Simulation summary

formula & symmetry & system & experiment & theory & remark & result \\
\hline
beta-CoAl & - & - & - & DFT (LDA) & - & density of states within about 0.2 eV of the Fermi energy 0.460 states/eV per atom; average v_F 3.162 10⁵ m/s \\
(11-20) PdTeSe surface & P3m1 & 7.8 Å thick layer & - & rev-vdW-DF2 & - & density of states within about 0.2 eV of the Fermi energy 0.596 states/eV per atom \\
TaVRu2 & P4/mmm & - & - & DFT-PBE & - & density of states within about 0.2 eV of the Fermi energy 0.959 states/eV per atom; average v_F 3.533 10⁵ m/s \\
(11-20) ordered Zr0.25Ti0.75N surface & R-3m & 4.6 Å thick layer & - & DFT-r2SCAN & - & density of states within about 0.2 eV of the Fermi energy 0.475 states/eV per atom \\
RhGe & Pnma & (001) surface, 12.9 Å film & - & DFT-PBEsol & - & density of states within about 0.2 eV of the Fermi energy 0.458 states/eV per atom \\
TiMo & Cmmm & (010) surface, 18.4 Å film & - & DFT-PBE & - & density of states within about 0.2 eV of the Fermi energy 1.103 states/eV per atom \\
(101) EuCo2Si2 surface & I4/mmm & 7.3 Å thick layer & - & DFT-PBE & doubtful & density of states within about 0.2 eV of the Fermi energy 1.307 states/eV per atom; spin polarization near the Fermi level 46.48 % \\
(11-20) ordered Zr0.5Ti0.5N surface & R-3m & 4.7 Å thick layer & - & DFT (LDA) & doubtful & density of states within about 0.2 eV of the Fermi energy 0.548 states/eV per atom \\
(001) rock-salt HfN surface & - & 6.8 Å thick layer & - & LDA (VWN) & - & density of states within about 0.2 eV of the Fermi energy 0.321 states/eV per atom \\
(010) CoNiB surface & Ima2 & 9.9 Å thick layer & - & DFT-PBE & doubtful: the run may have ended in a false, metastable or unconverged electronic or spin state & density of states within about 0.2 eV of the Fermi energy 0.963 states/eV per atom; spin polarization near the Fermi level -19.65 %; maximum local spin moment 1.392 μB \\
ordered Ta0.75Nb0.25S2 & P-3m1 & two-dimensional crystal, N = 3 layers & - & rVV10 & doubtful & density of states within about 0.2 eV of the Fermi energy 0.527 states/eV per atom \\
Pb & - & thin (0001)-oriented layer, thickness ≈ 12 Å, Li substituted for the outermost Pb & - & DFT-PBE & doubtful & density of states within about 0.2 eV of the Fermi energy 0.637 states/eV per atom \\
(100) CoPtGe2 surface & Pmn2_1 & 3.6 Å thick layer & - & DFT-PBE & - & density of states within about 0.2 eV of the Fermi energy 0.971 states/eV per atom \\
(11-20) TiNbN2 surface & P-6m2 & 8.9 Å thick layer & - & DFT-PBE & - & density of states within about 0.2 eV of the Fermi energy 0.665 states/eV per atom \\
TiAl4 & C2/m & (001) surface, 10.2 Å film & - & WC & - & density of states within about 0.2 eV of the Fermi energy 0.647 states/eV per atom \\
hcp Zn & P63/mmc & - & - & DFT-PBE & - & density of states within about 0.2 eV of the Fermi energy 0.195 states/eV per atom; average v_F 14.07 10⁵ m/s \\
CaBi2 & Cmcm & - & - & PBE+D3(BJ) & - & density of states within about 0.2 eV of the Fermi energy 0.377 states/eV per atom \\
rhombohedral Bi & R-3m & (0001) surface, 7.8 Å film & - & DFT-r2SCAN & - & density of states within about 0.2 eV of the Fermi energy 0.132 states/eV per atom \\
(100) VWN2 surface & Imm2 & 4.2 Å thick layer & - & DFT-r2SCAN & - & density of states within about 0.2 eV of the Fermi energy 0.853 states/eV per atom \\
NaCl-type LaSb & - & - & - & DFT-PBEsol & doubtful & density of states within about 0.2 eV of the Fermi energy 0.156 states/eV per atom \\
(10-10) Mg2Zn surface & P-62m & 18.5 Å thick layer & - & DFT-PBE & - & density of states within about 0.2 eV of the Fermi energy 0.342 states/eV per atom \\
(100) LaNiBN surface & P4/nmm & 3.8 Å thick layer & - & DFT-PBEsol & - & density of states within about 0.2 eV of the Fermi energy 0.550 states/eV per atom \\
W2MoReS8 & Pm & two-dimensional crystal, 1 layer thick & - & PBE+D3(BJ) & - & density of states within about 0.2 eV of the Fermi energy 0.525 states/eV per atom \\
B2 CoFe & Pm-3m & - & ordered moment 3 μB (B2, for Fe, ordered alloy, approximate value, polarised neutron diffraction) & DFT-PBEsol & - & density of states within about 0.2 eV of the Fermi energy 0.727 states/eV per atom; spin polarization near the Fermi level -60.69 %; maximum local spin moment 2.724 μB \\
(10-10) ordered Ga0.5Al0.5 surface & R-3m & 8.3 Å thick layer & - & DFT-PBEsol & doubtful & density of states within about 0.2 eV of the Fermi energy 0.416 states/eV per atom \\
orthorhombic CrB & - & - & - & WC & - & density of states within about 0.2 eV of the Fermi energy 0.667 states/eV per atom; average v_F 3.403 10⁵ m/s \\
Fe3Si & Fm-3m & (110) surface, 3.9 Å film & - & BLYP & - & density of states within about 0.2 eV of the Fermi energy 1.080 states/eV per atom; spin polarization near the Fermi level -48.60 %; maximum local spin moment 2.653 μB \\
ZrTiFe2H2 & Amm2 & (010) surface, 6.0 Å film & - & DFT-r2SCAN & doubtful & density of states within about 0.2 eV of the Fermi energy 0.459 states/eV per atom; spin polarization near the Fermi level -41.27 %; maximum local spin moment 2.376 μB \\
(111) Pd surface & Fm-3m & 9.0 Å thick layer & - & WC & - & density of states within about 0.2 eV of the Fermi energy 2.197 states/eV per atom \\
(010) Ta6CN5 surface & Amm2 & 4.6 Å thick layer & - & RPBE & - & density of states within about 0.2 eV of the Fermi energy 1.038 states/eV per atom \\
(100) Pd2Ni3 surface & C2/m & 11.2 Å thick layer & - & DFT (LDA) & - & density of states within about 0.2 eV of the Fermi energy 1.648 states/eV per atom; spin polarization near the Fermi level -75.83 %; maximum local spin moment 0.785 μB \\
TaC & - & thin (11-20)-oriented layer, slab thickness of about 8 Å & - & DFT-PBEsol & doubtful & density of states within about 0.2 eV of the Fermi energy 0.365 states/eV per atom \\